Simulation summary

We ran r²SCAN+D3(BJ) on C4H9N5 [#15] (-0.5% (001) biaxial strain) (remark: doubtful) and found that its hole effective mass (harmonic mean over directions) is 4.014 m₀.